Computed values

* selenium(IV) oxide (space group Fdd2): DFT-r2SCAN (remark: doubtful: two programs disagree under PBEsol) lowest optical phonon at the zone centre (negative if imaginary) -129.1 cm⁻¹
* Y4AgZn (space group P4/mmm): DFT-HSE06 density of states within about 0.2 eV of the Fermi level 0.766 states/eV per atom, shear modulus (Hill average) 34.07 GPa, Young's modulus (Hill average) 83.98 GPa, elastic constant C11 94.02 GPa, elastic constant C12 30.60 GPa, elastic constant C13 33.86 GPa
* InAl3PAs3 (space group Pmm2), at 2 GPa: DFT-PBEsol lowest optical phonon at the zone centre (negative if imaginary) 53.11 cm⁻¹
* Th2As2Se (space group P-3m1): DFT-PBEsol (remark: doubtful: the gap is so narrow that the bands may be crossed or inverted) computed band gap 0.06 eV